First-principles data

| Formula | Symmetry | Case | Theory | Remark | Result |
|---|---|---|---|---|---|
| the reaction CH3CH2I* → C2H5* + I* on Rh(111) precovered with 6.0 Cl per nm² | - | 1.01 nm² cell | r2SCAN+rVV10//rev-vdW-DF2 | the same calculation in rev-vdW-DF2 missed its lab check on clean surfaces' barriers; the slab's lower magnetic state isn't used | activation energy from the adsorbed reactant 0.95 eV; Ea,rev (from separately adsorbed products) 1.79 eV; transition-state destabilization relative to the clean surface, both energies referenced to the gas (positive = less stable) 0.90 eV |
| HF2⁻ attack on a Si(OH)3-Ge(GeH3)3 cluster representing SiGe with Si–Ge bond rupture in aqueous medium | - | associative pathway, 3 additional explicit waters, etchant concentration 1 mol/L | ωB97M-V/C-PCM//B3LYP-D4 | this method missed its lab check | relative free energy of the product complex (PC) at 25 °C, with the sum of the isolated reactants set to zero -72.1 kJ/mol |
| a-SiOCN containing 11 at.% H (Si40O40N18C10H14 cell) | - | reaction Si-N + CH3OH → Si-OCH3 + H-N of one molecule with one Si-N bond, attack on Si bonded to 1 O and 3 N, at one 1.74 Å bond chosen for a low-energy TS, the leaving N linking 3 Si with angles of 110° and 115° to that bond | r2SCAN on r2SCAN+rVV10 geometries | the same calculation in r2SCAN+rVV10 missed its lab check on reaction energies; the glass is a bond-switching model; the attacked bond doesn't fully break | energy of reaction from the separated gas molecule and glass, negative when energetically favored 0.12 eV |
| amorphous In-Ga-Zn oxide (In:Ga:Zn = 2:1:3) | - | O atom (of a hydroxyl; neighbours Zn at 1.93 Å (which has 5 O), In at 2.10 Å (6 O); H at 0.973 Å; 0.97 Å from the defect) at interstitial H (charge +1; as a hydroxyl; nearest metals Zn at 2.6 Å, Ga at 2.8 Å, In at 2.8 Å, In at 2.8 Å and Ga at 2.9 Å) | r²SCAN | such values missed their lab check; a learned potential made the glass; includes a lasting rearrangement of the glass; the sign means little, as η is near 1 | NQCC C_Q for ¹⁷O 6.32 MHz; electric field gradient asymmetry parameter 0.91 |
| m-WO3(001), initially bare, θ(HCl) = 1.8 nm⁻² | - | cell area 1.08 nm² | r2SCAN+rVV10 | - | initial-state mean Bader charge of the surface oxygen atoms that go on to bond 2 added H -0.79 e; mean net atomic charge (Bader) after modification, surface O with 2 added H neighbours -1.22 e |
| cubic BN (F-43m) doped with C on 1.56% of the N sites (1.3×10²¹ cm⁻³) | - | periodic dopant array, charge state q = 0, cell fixed to the undoped r2SCAN lattice, local symmetry 3m, no SOC | LAK on r2SCAN geometries | not checked against measurements; another form is close in energy, and other methods may prefer it | total spin moment per impurity 1 μB; spin magnetic moment at the C site 0.24 μB; magnetic moment on the atoms neighboring C 0.10 μB |
| OH-terminated α-cristobalite SiO2(101) bearing 4.9 single Si–OH groups per square nanometer | - | C atom (in C6H15O6Si; bonded to 3 H and C; one of 3 alike) of the adsorbed product of the step O-Si(OEt)3* + O3 → O-Si(OEt)2(OCHMe-OOOH)* (earlier: Si(OEt)4 binds at O-H and loses OEt as EtOH), 0.61 nm⁻² coverage | r2SCAN+rVV10 | the product may have lower forms | d_C-H 1.09 angstrom; d(C–C) 1.51 angstrom; height relative to the topmost heavy atom of the surface before adsorption 2.2 angstrom |
| a single Rh adatom at an A step (with a square microfacet) of Al(111) | - | - | RPBE | the adatom is metastable, as it's lower once it enters or rearranges the surface | adatom energy at the step bottom relative to the terrace -1.030 eV |
| H-terminated Ge(111) (one H per surface Ge atom) | - | etch step (*Ge)GeCl3 + H2O(g) → *GeH + GeCl3(OH)(g) (H2O breaking the last Ge-Ge back bond), in-plane cell area of 1.25 nm² | RPBE//r2SCAN+rVV10 | not checked against measurements | pre-reaction adsorption energy (negative = favorable) 0.03 eV; energy of the separated products relative to the separated reactants 0.25 eV; ΔE_rxn from isolated reactants to adsorbed products (before desorption) 0.43 eV; E_des of the gaseous product -0.18 eV |
| reaction TaCp(NH)(CO)* → TaCp(NH)* + CO* on N-terminated ε-TaN(10-11) | - | - | rev-vdW-DF2 | this method puts whole depositions too far uphill | ΔE of reaction with adsorbates at infinite separation 0.47 eV |
| adsorption structure of MoCl5 on bare, non-hydroxylated β-Ga2O3(010) | - | coverage 0.73 per nm², reacted: split into MoCl3 (on O) and 2 × Cl (on Ga), 2 Mo-Cl bonds opened | r2SCAN+rVV10 | not checked against measurements; the surface is metastable, as it has a lower form; other products may be lower | reaction energy for chemisorption from the gas, with reaction at the surface (negative = exothermic) -5.27 eV |
| the aqueous conversion of [Ge(H2PO4)(OH)(H2O)] (trigonal pyramidal, singlet, ligand bound by 1 phosphoryl O, protonated at phosphoryl O ×2) to [Ge(H2PO4)(OH)(H2O)2] (seesaw, singlet, ligand bound by 1 phosphoryl O, protonated at phosphoryl O ×2) | - | balanced by liquid water; ligand, in any protonation state: phosphate | PBE0-D3(BJ)/SMD//B3LYP-D4 with no outer waters | not checked against measurements | change in standard Gibbs free energy at 25 °C 15.9 kJ/mol |
| aqueous HO2⁻ etch step that breaks the Zr-O bond of the ZrO2 model cluster Zr(OH)3-OZr(OH)3 but not the etchant's O-O bond | - | 1 M etchant, 3 more waters treated explicitly, bond from the metal to the incoming group forms first | LC-ωPBE-D3(BJ)/SMD//B3LYP-D4 | this method missed its lab check; in ωB97M-V/SMD it lies below a neighboring minimum, so is no barrier from that side; includes the metal's uptake of water; the metal may hold too few waters; forms with a further bridge, which can be much lower, were left out | relative free energy of the second transition structure (H transfer) at 25 °C, with the sum of the isolated reactants set to zero -121.2 kJ/mol |
| 3R-MoS2 | R3m | point defect Bi_S, lattice site of multiplicity 3 and Wyckoff letter a, bonded to 3 Mo, bond lengths averaging 2.40 Å | r2SCAN+rVV10 | - | Bader charge of the Bi atom in charge state 0 0.48 e; Bader charge of the Bi atom in charge state -1 0.35 e |
| gas-phase protolysis Mo((CH3)3CN)2(N(CH3)2)2 + HI → Mo((CH3)3CN)2(N(CH3)2)I + HN(CH3)2 | - | - | collision theory for hard spheres 5 Å across | not checked against measurements; no saddle was found, and the real rate may be far lower | upper limit to log₁₀ k at 100 °C (high-pressure limit, k in cm³ molecule⁻¹ s⁻¹) -9.6; upper limit to log₁₀ k at 200 °C (high-pressure limit, k in cm³ molecule⁻¹ s⁻¹) -9.6; upper limit to log₁₀ k at 300 °C (high-pressure limit, k in cm³ molecule⁻¹ s⁻¹) -9.5; upper limit to log₁₀ k at 400 °C (high-pressure limit, k in cm³ molecule⁻¹ s⁻¹) -9.5 |
| wurtzite GaN | - | point defect Nb_Ga, charge +1, spin 1/2, about C1 symmetry, nucleus: Nb with 4 N at 1.98 to 2.05 Å, part of the defect and with the most spin | HSE06 | transition-metal guests' couplings missed their lab check; much of the isotropic part may be the PAW potential's error; the PAW potential put a test molecule's isotropic part far off; the orbital term is left out, and may be large | smallest-magnitude principal value of the ⁹³Nb hyperfine tensor -67.3 MHz; intermediate-magnitude principal value of the ⁹³Nb hyperfine tensor -116 MHz; largest-magnitude ⁹³Nb A-tensor eigenvalue -367 MHz; core contribution to the ⁹³Nb Fermi contact term -43.5 MHz |
| amorphous In-Ga-Zn-O (In:Ga:Zn = 1:4:1) | - | O atom (bonded to 1 In and 2 Ga; 3.05 Å from the defect) at an O vacancy (charge +2; the missing O was bonded to 1 In, 1 Ga and 1 Zn; nearest metals Zn at 2.2 Å, In at 2.4 Å, Ga at 2.7 Å, Ga at 3.2 Å and Ga at 3.8 Å) | r²SCAN | not checked against measurements; a learned potential made the glass; without the cell's charged background, about 0.2 eV higher per unit of positive charge; with the core hole its sign may differ | O 1s binding energy shift in the initial-state approximation, relative to the O mean in the pristine film 0.16 eV; initial-state O 1s core-level shift (CLS) from the same atom's binding energy in the pristine structure 0.32 eV |
| zinc blende SiGe | F-43m | point defect Au_Si, ordered alloy, ground-state structure in each charge state | DD-r2SCAN | the spin is unsure; not checked against measurements | transition level ε(+/0) measured from the VBM 0.22 eV; d(ET − EV)/dp, +1/0 level 0 meV/GPa; rate of change with pressure of EC − ET for the (+1/0) level -16 meV/GPa |
| tetragonal Os2Al3 | I4/mmm | freestanding 1.42 nm thick membrane with (001) surface orientation, made, [010] transport at 300 K, 10 atomic layers, two Al-terminated surfaces with an as-cut outer Al–Os interlayer distance of 1.26 Å | PBEsol + non-self-consistent spin-orbit coupling on rescaled r2SCAN geometries | not checked against measurements | ballistic conductance per unit width at E − EF = -0.2 eV 13.9 G₀/nm; ballistic conductance per unit width at E − EF = -0.1 eV 11.1 G₀/nm; ballistic conductance per unit width at E − EF = +0.1 eV 8.67 G₀/nm; ballistic conductance per unit width at E − EF = +0.2 eV 7.75 G₀/nm |
| the second transition state in the aqueous cleavage of the Sc-O bond of Sc(OH)F(H2O)-OSc(OH)2(H2O) (a cluster model of Sc2O3) by HCl | - | 3 further explicit waters, etchant at 1 mol/L, its parts already together, a path on which the metal first binds the new group; at this point: Sc-O breaks | B3LYP-D4/C-PCM | - | Sc–O(leaving group) distance 3.090 angstrom; abs(ν_imag) 78 cm⁻¹ |
| Co substituting for Si at the coincidence interface of C54 TiSi2(001) with Ti-terminated TiN(111) | - | a single solute atom per 1.38 nm², 7:19 in-plane cell ratio, misoriented by 4.2°, TiN strained -3.1%/-3.6%, shortest axis taken as a and longest as c | PBEsol | the same calculation in r2SCAN missed its lab check; an idealized interface, with no sites tried inside the TiN; may depend strongly on the coverage; the host has moments that may be an artifact; the interface was relaxed in a higher electronic state; the conductor would break within itself first | Rice-Wang embrittlement energy per solute atom, signed negative for embrittlers and positive for cohesion enhancers, solute ending up on the TiSi2 fracture surface -0.26 eV |
| the reaction Al(CH3CH(CH2)CH3)(acac)* → Al(acac)* + CH3CH(CH2)CH3* on Al/Ru-terminated RuAl(110) | - | acac: acetylacetonate | harmonic transition-state theory on rev-vdW-DF2 | this method missed its lab check on barriers | log₁₀ of the forward rate constant kf (s⁻¹) at 200 °C 2.0; log₁₀ of the forward rate constant kf (s⁻¹) at 300 °C 4.2; log₁₀ of the forward rate constant kf (s⁻¹) at 400 °C 5.7; log10 of the reverse reaction rate per site in s⁻¹ at unit coverages and 300 °C 4.2 |
| Si–Si bond oxidation by H2O2 in water (SiF3-Si(SiH3)2GeH3 cluster model of SiGe) | - | with 3 extra water molecules treated explicitly, 1 mol L⁻¹ etchant, oxidation via a multistep mechanism | r2SCAN-D4/SMD//B3LYP-D4 | this method missed its lab check | complexation free energy at 25 °C (reactant complex minus separated reactants) 25.6 kJ/mol; free energy of TS1 (Si–O formation with H transfer) relative to the isolated reactants at 25 °C 20.6 kJ/mol; G_rel of the intermediate (adduct, 25 °C, separated reactants as reference) 15.4 kJ/mol; Gibbs free energy of TS2 (Si–O formation, Si–Si and O–O cleavage, H transfer) relative to the separated reactants at 25 °C 8.2 kJ/mol; relative free energy of the product complex (PC) at 25 °C, with the sum of the isolated reactants set to zero -489.1 kJ/mol |
| diamond cubic Si | Fd-3m | (Al_Si–Te_Si) defect complex, net spin moment: 0 μB for charge +1, 1 μB for charge 0 | r²SCAN | depends on the cell's size; this method missed its lab check | transition level ε(+/0) measured from the VBM 0.72 eV; transition level ε(+/0) measured down from the CBM 0.05 eV |
| ZrSe2/CuBiP2Se6 heterostructure (monolayer on polar monolayer) | - | polar layer strained into a √3×√3 on 1×1 coincidence cell at 30° rotation, its side without copper facing ZrSe2 and its dipole pointing the opposite way | rev-vdW-DF2 | not checked against measurements | voltage of the top-side vacuum with respect to the bottom-side vacuum -0.462 V |
| alpha-Al2O3 | - | point defect C_i, defect charge -2, conc. 1E20 cm-3, w/o free-carrier scattering, directional avg. | r2SCAN + T-matrix and Boltzmann transport | this method missed its lab check on dopants that give free carriers; the defect's scattering is probably a little low | phonon thermal conductivity at 200 K 43.7 W/m·K; phonon thermal conductivity at 400 K 20.9 W/m·K; phonon thermal conductivity at 600 K 14.5 W/m·K |
| decomposition of Si2H6* to SiH3SiH2* + H* on Ni/Si-terminated NiSi(111) preloaded with 1.9 (EtCp)/nm² | - | A = 1.54 nm² | RPBE//rev-vdW-DF2 | - | Ea,rev (from separately adsorbed products) 1.50 eV |
| reaction Ir(C2H4)2(acac)* → Ir(C2H4)(acac)* + C2H4* on Ir(211) precovered with 7.7 CO per nm² | - | 1.82 nm² cell, acac: acetylacetonate | rev-vdW-DF2 | this method missed its lab check on clean surfaces' barriers; DFT didn't follow the whole path | activation energy from the adsorbed reactant 1.21 eV; ETS relative to the gas-phase reactant 0.28 eV |
| rutile TiO2 | - | (Ga_Ti–V_O) defect complex, charge 0, spin 1/2, about C1 symmetry, nucleus: O with 3 Ti at 1.84 to 2.02 Å, 2.02 Å from the atom with the most spin | r2SCAN on HSE06 geometries | the defect's images may have set the spin's place | ¹⁷O quadrupole coupling constant -1.25 MHz; net spin within the atom's Voronoi cell 0.011 electrons |
| amorphous In-Ga oxide (In:Ga = 3:1) | - | O atom (bonded to 3 In and 1 Ga at 1.98 to 2.37 Å), defect-free, quenched sample 6 | HSE06 on r2SCAN geometries | such values missed their lab check; a learned potential made the glass; the sign means little, as η is near 1 | NQCC C_Q for ¹⁷O -2.52 MHz |
| the reaction 2 Ni(acac)2(g) + 7 AlH3(N(CH3)3)(g) → Ni2Al3(s) + 4 AlH2(acac)(g) + 7 N(CH3)3(g) + 13/2 H2(g) | - | acac: acetylacetonate | optB88-vdW//rev-vdW-DF2 | this method missed its lab check, putting depositions too far uphill | ΔE_elec of reaction -7.66 eV; Gibbs free energy of reaction at 200 °C and 1 bar partial pressure of each gas -13.37 eV; Gibbs free energy of reaction at 300 °C and 1 bar partial pressure of each gas -14.45 eV; Gibbs free energy of reaction at 400 °C and 1 bar partial pressure of each gas -15.55 eV |
| an O vacancy with added H near the interface of Al2O3 on GaN(0001) | - | 1.1 Å into the amorphous Al2O3 from interface 2, the N face, (000-1), of GaN against Al2O3 | HISS | one site in one model; the passivant doesn't stay bonded at the defect; includes a wider rearrangement of the stack; its depth differs with its charge; not checked against measurements | binding energy with respect to atomic H (positive = exothermic binding), q = +1 → +1 3.98 eV |